Calculated properties

HSE06 run on SiO2 on 4H-SiC(0001) and (000-1), added C atom (bonded to 1 C at 1.47 Å and 3 Si at 1.78 to 1.84 Å; 6.6 Å into the 4H-SiC from the interface at the Si face (0001) of 4H-SiC) at interstitial C (charge -2; 6.6 Å into the 4H-SiC from the interface at the Si face (0001) of 4H-SiC) in a stack (remark: one small model of the interface) finished: carbon partial atomic charge (IAO scheme, ground state) = -0.90 e
RPBE at r²SCAN's lattice run on wurtzite AlN, complex formed by a vacant nitrogen site and interstitial hydrogen, net charge -1, C1 with pseudo-Cs symmetry finished: mean H–Al distance (defect H to 2 Al neighbours) = 1.641 Å
HSE06 on r²SCAN geometries run on diamond (Fd-3m) with Al on 0.781% of the C sites (1.4×10²¹ cm⁻³), periodic array of neutral dopants, at the undoped r2SCAN lattice, no spin-orbit coupling (remark: not checked against measurements; its carriers are neither clearly free nor bound; the valence band edge is ill-defined) finished: calculated ⟨E⟩ − Ev of the minority-spin impurity band in the bandgap = 0.54 eV, calculated lower edge of the minority-spin impurity band in the gap relative to the VBM = 0.41 eV, calculated upper limit of the minority-spin band of impurity gap states above the valence-band maximum (VBM) = 0.75 eV, band filling of the minority-spin impurity states in the gap = 56 %, degree of localisation on Al of the minority-spin impurity band in the gap = 14 %, fraction of the minority-spin in-gap impurity band localized on the nearest neighbors of Al = 34 %
r²SCAN+rVV10 run on Ca and Hf co-doped wurtzite AlN (8.33% and 8.33% of cation sites, respectively), film orientation (0001), -1% biaxial strain, Al40Ca4Hf4N48 simulation cell, one quasi-random structure finished: average length of bonds to Hf = 2.043 Å
r²SCAN run on β-Ga2O3 [C2/m, no. 12], complex formed by magnesium replacing gallium and sulfur replacing oxygen, charge +3, on the O site with 3 Ga at 1.84 to 1.94 Å and the Ga site with 6 O at 1.94 to 2.07 Å, atom: Mg with 5 O at 1.93 to 2.20 Å and 1 S at 2.50 Å, part of the defect finished: ground-state Bader charge of Mg = 1.67 e
harmonic transition-state theory on r²SCAN+rVV10//rev-vdW-DF2 run on reaction Rh(acac)(cod)* + O* → Rh(cyclo[CH2CH2CHCHCH2CHCHCH])(acac)* + OH* on Rh(211), acac: acetylacetonate, cod: 1,5-cyclooctadiene (remark: the same calculation in rev-vdW-DF2 missed its lab check on barriers; the barrier may be far too high, as the path may not begin at the reactant's lowest pose; the slab's lower magnetic state isn't used) finished: log10(kf/s⁻¹) at 200 °C, per site at unit coverages = -3.5, log10(kf/s⁻¹) at 300 °C, per site at unit coverages = -0.6, log10(kf/s⁻¹) at 400 °C, per site at unit coverages = 1.5
optB88-vdW//rev-vdW-DF2 run on reaction Hf(NH2)Cp2Cl2* → Hf(NH2)Cp2Cl* + Cl* on Hf/N-terminated HfN(100) (remark: this method puts whole depositions too far uphill; an adsorbate's ring lies on the surface, and has nearly left its metal) finished: reaction energy at infinite separation of the adsorbed species = -0.76 eV
r²SCAN+rVV10 on rev-vdW-DF2 geometries run on bare ZnO(10-10) in the wurtzite structure, ordered monolayer of the carboxylic acid C3H6O2 (R-COOH → RCOO* + H*, R = ethyl, H* on a surface anion), 3.98 molecules/nm², 2 per cell (remark: this kind of calculation missed its lab check; such changes were mostly too negative) finished: change in work function after coating, taken as the vacuum-level step with band bending neglected = -0.58 eV